First-principles data

| compound | space group | functional | computed band gap [eV] |
|---|---|---|---|
| hexagonal IrB | P6̄m2, #187 | r²SCAN | 0.00 |
| monoclinic Rb₂CeNpN₄ | P2/m, #10 | r²SCAN | 1.10 |
| rhombohedral Tl₄MnIn₃S₈ | R3̄m, #166 | HSE06 | 0.00 |
| K2BaYF8 | I-4m2 | r²SCAN | 0.00 |